Calculated properties

r²SCAN+rVV10 run on Mg2SiSe4 (I-42m) finished: centroid of the Mg-projected phonon DOS = 245 cm⁻¹, centroid of the Si-projected phonon DOS = 373 cm⁻¹, centroid of the Se-projected phonon DOS = 140 cm⁻¹
r2SCAN run on lithium zinc germanate (Pmn21) finished: centroid of the Li-projected phonon DOS = 438 cm⁻¹, centroid of the Zn-projected phonon DOS = 186 cm⁻¹, centroid of the Ge-projected phonon DOS = 296 cm⁻¹, centroid of the O-projected phonon DOS = 470 cm⁻¹